Calculated properties

Q: What does ωB97X-D3(BJ) give for the transition state of the gas-phase protolysis Cu(acac)2 + (CH3)2NNH2 → Cu(CH3N(CH3)NH)(acac) + Hacac (doublet path; Hacac: acetylacetone (enol), acac: acetylacetonate)?
A: The H-O distance (forming bond) is 1.13 Å and the H-O Mayer bond order (forming bond) is 0.68.

Task: estimate the ωB97X-D3(BJ) result for the gas-phase protonolysis TS for Hf(CH3O)4 + N2H4 → Hf(NH2NH)(CH3O)3 + CH3OH (singlet path).
Answer: H-O distance (forming bond) 1.19 Å and H-O Mayer bond order (forming bond) 0.52

Task: estimate the ωB97X-D3(BJ) result for the reactant complex of the gas-phase protolysis Sc(acac)3 + HCl → Sc(acac)2Cl + Hacac (singlet; Hacac: acetylacetone (enol), acac: acetylacetonate).
Answer: H-O distance (bond that the reaction forms) 1.77 Å and H-O Mayer bond order (bond that the reaction forms) 0.06

Q: What does ωB97X-D3(BJ) give for the gas-phase reaction of Co(acac)2 with CH3OH giving Co(CH3O)(acac) and acetylacetone (enol form) (Hacac: acetylacetone (enol), acac: acetylacetonate)?
A: The H-O distance (new bond in the second product) is 1.01 Å and the H-O Mayer bond order (new bond in the second product) is 0.86.

Task: estimate the ωB97X-D3(BJ) result for the gas-phase reaction Pt(acac)2 + SiH2Cl2 → Pt(SiHCl2)(acac) + Hacac (Hacac: acetylacetone (enol), acac: acetylacetonate).
Answer: H-O distance (new bond in the second product) 1.01 Å and H-O Mayer bond order (new bond in the second product) 0.86

Task: estimate the ωB97X-D3(BJ) result for the reactant complex of the gas-phase protolysis Cu(acac)2 + H2O2 → Cu(acac)(OOH) + Hacac (doublet; Hacac: acetylacetone (enol), acac: acetylacetonate).
Answer: H-O distance (bond that the reaction forms) 1.94 Å and H-O Mayer bond order (bond that the reaction forms) 0.04

Q: What does ωB97X-D3(BJ) give for the activated complex [Ti(CH3CH(CH3)O)4·SiH4]‡ of the gas-phase silylation to Ti(CH3CH(CH3)O)3(SiH3) + CH3CH(CH3)OH (singlet path)?
A: The H-O distance (forming bond) is 1.15 Å and the H-O Mayer bond order (forming bond) is 0.47.

Task: estimate the ωB97X-D3(BJ) result for the product complex of the gas-phase protolysis Al(CH3CH(CH3)O)(CH3)2 + HBr → Al(CH3)2Br + CH3CH(CH3)OH (singlet).
Answer: H-O distance (bond that the reaction forms) 0.97 Å and H-O Mayer bond order (bond that the reaction forms) 0.93

Q: What does ωB97X-D3(BJ) give for the transition state of the gas-phase silylation Ni(acac)2 + SiH2Cl2 → Ni(SiHCl2)(acac) + Hacac (singlet path; Hacac: acetylacetone (enol), acac: acetylacetonate)?
A: The H-O distance (forming bond) is 1.47 Å and the H-O Mayer bond order (forming bond) is 0.21.